Computed values

rev-vdW-DF2 predicts that the elementary step *HF → *F + *H on Rh(211) has a TS F···H distance (bond cleavage) of 1.30 Å, an imaginary frequency of the transition state (magnitude, rigid slab) of 1095 cm-1, a net Bader charge on the adsorbate in the activated complex of -0.38 e and a zero-point energy contribution to the forward activation barrier of -0.18 eV.

r2SCAN with half a core hole predicts that an O atom (neighbours Ga at 1.81 Å (which has 4 O), Ga at 1.92 Å (5 O), In at 2.18 Å (6 O)) in amorphous phase of In-Ga-Zn-O with 2:2:1 cation stoichiometry (sample 1, generated by quenching, no defect introduced, smeared by 1 eV, energy axis anchored to the peak position measured for ZnO) (remark: such values missed their lab check; a learned potential made the glass) has a leading-edge position of the O K-edge XAS at σ_abs = 0.25 Mb of 532.31 eV, a centroid energy of the O K-edge absorption spectrum between 528 and 548 eV of 538.66 eV, a location of the 1st of 2 maxima in the O K-edge absorption cross-section of 537.2 eV and an energy position of oxygen K-edge XANES peak 2 of 2 of 543.6 eV.

r2SCAN gives Pd on Hf's site in monoclinic HfO2 [P21/c] (charge 0) an O Bader charge Q_B (single atom, 2.0 Å from defect centre, 3rd highest value among 3 types there) of -1.19 e, a Bader charge of O (mean over 2 atoms 2.0 Å from the defect's centre, the 2nd highest in value of 3 sorts there) of -1.10 e, a QTAIM charge on one O atom 2.0 Å away from the defect center (highest of the 3 different values there) of -1.06 e, a Bader atomic charge at a single O site (distance to defect centre: 2.1 Å) of -1.21 e, a Bader atomic charge at a single O site (distance to defect centre: 2.2 Å) of -1.22 e and a Bader atomic charge at a single O site (distance to defect centre: 2.8 Å) of -1.29 e.

ωB97M-V//ωB97X-D3(BJ) predicts that dissociative electron ionisation of an isolated CoF4 molecule into CoF3⁺, atomic fluorine and 2 outgoing electrons (remark: not checked against measurements; a ground state's spin is unsure) has a 0 K thermochemical threshold energy of 14.84 eV.

HISS predicts that Rh_i in diamond cubic Si (spin-polarized, total moment 1 μB at charge state 0 and 0 μB at charge state -1) (remark: such values missed their lab check) has a photon energy of vertical emission on electron capture at charge 0, if radiative of 0.44 eV, a vertical optical ionization energy, electron to the conduction band, initial charge state -1 of 0.89 eV, a vertical photoluminescence energy for hole capture at charge -1 of 0.54 eV and a vertical optical transition energy for hole ionization at q = 0 of 0.99 eV.

r2SCAN-D4/SMD//B3LYP-D4 gives the aqueous cleavage of the Si-Si bond of Si(OH)3-SiH2BH3⁻ (a cluster model of boron-doped silicon) by HF (3 further explicit waters, etchant at 1 mol/L, associative path) (remark: this method missed its lab check) an activation free energy at 25 °C (largest rise from the reactants or any earlier minimum) of 159.3 kJ mol⁻¹ and a log10 of the per-bond transition state theory rate in s⁻¹ at 25 °C in 1 M etchant of -15.1.

PBE0-D3(BJ) predicts that the gas-phase reaction GeCl2(NH2)2 → GeCl2(NH2) + NH2 has an interatomic distance from germanium to the nitrogen atom of the leaving ligand in the reactant of 1.800 Å, an overall Wiberg-Mayer bond order between the leaving ligand and the rest of the complex of 0.92, a reciprocal of the compliance constant of the bond that breaks of 358 N/m, a total Bader charge of the departing ligand in the reactant complex of -0.48 e and a vertical electronic dissociation energy (unrelaxed fragments) of 377 kJ mol⁻¹.

rev-vdW-DF2 gives adsorbed HN(CH3)2 on Si–Ti-terminated C54-TiSi2(131) (lattice constants ordered a < b < c) a zero-point energy change on adsorption (ΔZPE) of 0.07 eV, a q_Bader(ads) of 0.01 e, a work function change upon adsorption at one adsorbate per 1.11 nm² of -0.77 eV and a highest unscaled harmonic adsorbate frequency ω_max of 3302 cm-1.

r2SCAN gives an In atom (bonded to 5 O and 1 H; to 6 O without the defect; 1.89 Å from the defect) at interstitial H (charge -1; as H on metal; nearest metals Zn at 1.7 Å, In at 1.9 Å, Zn at 2.9 Å, In at 2.9 Å and In at 3.4 Å) in amorphous InGaZnO4 of low density (5.53 g/cm³) (remark: such values missed their lab check, which had only other elements; a learned potential made the glass; usually not the lowest form at this charge) a ¹¹⁵In NQCC (C_Q) of -137 MHz and an EFG asymmetry parameter η of 0.82.

PBEsol predicts that polar orthorhombic (Pca21) ZrO2 with Sc on 6.25% of the cation sites and compensating vacancies on 1.56% of the O sites (clamped to the polar phase's (111) plane at 0% biaxial strain, in its own lowest orientation, one quasi-random Zr30Sc2O63 cell) (remark: not checked against measurements) has a total energy relative to the ferroelectric orthorhombic (Pca2_1) film of -0.3 meV per formula unit.

ωB97X-D3(BJ) gives gaseous Ir(O)H⁻ (doublet, anion of: hydridooxoiridium) a Hirshfeld partial charge on iridium of -0.41 e, a Hirshfeld partial charge on oxygen of -0.44 e, a Hirshfeld partial charge on hydrogen of -0.15 e, a Hirshfeld spin population ρ_spin(Ir) of 0.72, a Hirshfeld spin population ρ_spin(O) of 0.28 and a Hirshfeld spin population ρ_spin(H) of 0.00.

ωB97M-V//r2SCAN+rVV10 gives SiH3(NiPr2) on hydroxylated monoclinic ZrO2(-111) with 4.5 bridging OH per nm² (molecular adsorption, coverage 0.75 nm⁻²) (remark: not checked against measurements; a bond of the surface opens) an adsorption energy (negative if bound) of -1.29 eV.

r2SCAN+rVV10 on rev-vdW-DF2 geometries gives an ordered monolayer of the thiol C4H10S (R-SH → RS* + H*, R = butyl, H* on a surface anion) on bare anatase TiO2(101) (3.45 molecules per nm², 2 per cell) (remark: this kind of calculation missed its lab check; such changes were mostly too negative; protons moved, so the layer isn't quite the equation's product) a work function shift ΔΦ on coating (vacuum-level step, excluding band bending) of -1.15 eV.

B3LYP-D4/C-PCM gives the third intermediate in the aqueous cleavage of the Si-N bond of Si(NH2)2F-N(SiH3)2 (a cluster model of silicon nitride) by water (helped by H3PO4) (3 further explicit waters, etchant at 1 mol/L, associative path; at this point: adduct) a r(Si–N_leaving) of 1.737 Å, a new-bond length d(Si–O) of 1.647 Å and an angle between the newly bound group and the leaving group at the reaction center of 116 degrees.

r2SCAN gives an O atom (neighbours In at 2.07 Å (which has 4 O), In at 2.11 Å (5 O), In at 2.16 Å (6 O); 2.58 Å from the defect) at an O vacancy (charge 0; the missing O was bonded to 3 In; nearest metals In at 1.7 Å, In at 2.1 Å, In at 2.3 Å, In at 3.3 Å and In at 4.0 Å) in amorphous In2O3 (a-In2O3) (remark: not checked against measurements; a learned potential made the glass; the structure isn't a minimum in HSE06; it may ionize in a larger cell; with the core hole its sign may differ) a ΔE_B(O 1s, initial state) with respect to the pristine-film O average of -0.04 eV and a ΔE_B(O 1s, initial state) with respect to the same site in the defect-free cell of 0.56 eV.

r2SCAN on r2SCAN+rVV10 geometries gives one Cl2 molecule in hydrogenated amorphous silicon carbon nitride (SiCN:H) with 39 at.% H (model composition Si36N22C28H54) (most stable site in a single supercell, center 2.85 Å from the nearest unperturbed host atom, shortest guest–host distance d(Cl–H) = 2.44 Å) (remark: not checked against measurements; the glass is a bond-switching model; for the intact gas, which may also react with the glass) an insertion energy (from the gas phase, negative when bound) of -0.11 eV.

ωB97M-V/C-PCM//B3LYP-D4 predicts that the aqueous etching reaction in which HF acts with H3PO4 to split the Si–N bond of Si(NH2)2(OH)-NHSiH3 (a model cluster for Si3N4) (with 3 extra waters treated explicitly, 1 mol L⁻¹ preassembled etchant, via an associative path other than the lowest path identified) (remark: this method missed its lab check; ωB97M-V's Si-N barriers are far below those from measured etch rates) has an activation free energy at 25 °C (largest rise from the reactants or any earlier minimum) of 63.4 kJ mol⁻¹.

PBEsol gives antisite disorder in Al3Ta [I4/mmm] (D022 structure, long-range order parameter 0.75, where 1 is ordered and 0 random) a typical Ta–Ta nearest-neighbor distance of 2.88 Å, a typical nearest-neighbor distance from Ta to Al of 2.73 Å and a typical Al–Al nearest-neighbor distance of 2.73 Å.

r2SCAN+rVV10//rev-vdW-DF2 gives SiCl2I(ads) → SiClI(ads) + Cl(ads) on Si-terminated tetragonal MoSi2(112) (remark: the same calculation in rev-vdW-DF2 missed its lab check; the saddle has no imaginary mode on a rigid slab) an activation energy from the adsorbed reactant of 0.19 eV.

DD-r2SCAN predicts that S_Si in 4H-SiC (Si(k) site, total magnetization 0 μ_B (q = +2) and 1 μ_B (q = +1)) (remark: the same atoms are lower as another defect; the carrier changes its orbital on the way; from an extrapolated curve; such barriers missed their lab check, and real ones can be far lower) has a classical thermal barrier for electron capture from the 1D configuration-coordinate model, starting charge state +2 of 0.06 eV.

r2SCAN-D4/SMD//B3LYP-D4 gives the aqueous cleavage of the Si-O bond of Si(CH3)3-OSi(OH)3 (a cluster model of a silylated oxide or low-k film) by water (helped by HF) (3 more waters included explicitly, 1 mol dm⁻³ etchant, proceeds directly with no adduct) (remark: this method missed its lab check; the change with temperature is unreliable) a log10 of the per-bond transition state theory rate in s⁻¹ at 80 °C in 1 M etchant of -4.1.

r2SCAN gives an O atom (bonded to 3 In; 2.36 Å from the defect) at interstitial H (charge -1; as a hydroxyl; nearest metals Zn at 2.4 Å, In at 2.6 Å, In at 2.8 Å, In at 2.9 Å and In at 3.1 Å) in amorphous phase of In-Ga-Zn-O with 5:1:6 cation stoichiometry (remark: such values missed their lab check; a learned potential made the glass; metals trap two of the electrons, and in HSE06 such forms are almost never as stable as charge +1; includes a lasting rearrangement of the glass) a ¹⁷O quadrupolar coupling constant C_Q of 2.76 MHz and an EFG asymmetry parameter η of 0.79.

ωB97X-D3(BJ) gives gaseous Sn(NMe2)2⁻ (doublet, anion of: bis(dimethylamido)tin) a distance between the central Sn atom and a coordinating N atom of 2.128 Å and a ∠N–Sn–N of 91 degrees.

harmonic transition-state theory on r2SCAN+rVV10//rev-vdW-DF2 predicts that the reaction Ti(CH3CH(CH3)O)(NH2)* → Ti(CH3CH(CH3)O)(NH)* + H* on N/Ti-terminated TiN(100) (remark: the same calculation in rev-vdW-DF2 missed its lab check on barriers; the barrier may be too low, as DFT didn't follow the whole path) has a decadic logarithm of the forward rate coefficient in s⁻¹ at 200 °C of 4.9, a decadic logarithm of the forward rate coefficient in s⁻¹ at 300 °C of 6.3, a decadic logarithm of the forward rate coefficient in s⁻¹ at 400 °C of 7.3 and a base-10 logarithm of the per-site reverse rate constant in s⁻¹ at 300 °C and unit coverages of 10.1.